* film of rhombohedral Y2C(0001) on rhombohedral InSe(0001): r²SCAN+rVV10 shortest distance across 2.93 Å, interface dipole -0.187 eV